Calculated properties

compound, space group, method, enthalpy of formation [eV/atom]
EuCu2Al, R-3m, DFT (PBEsol), -0.27
TiNb5C3, R3, DFT (PBEsol), -0.57
Y2LuHf3Ir6, Immm, HSE06 hybrid DFT, -0.95
Ga5As2Bi3, I-4m2, r2SCAN meta-GGA, -0.14